| crystal | space group | method | average volume of strontium atoms by Bader partitioning [Å^3] | average volume of magnesium atoms by Bader partitioning [Å^3] | average volume of gold atoms by Bader partitioning [Å^3] | average volume of gallium atoms by Bader partitioning [Å^3] |
|---|---|---|---|---|---|---|
| Sr3Mg2Au4Ga2 | P-3m1, no. 164 | r2SCAN meta-GGA | 19.7 | 8.7 | 39.9 | 22.7 |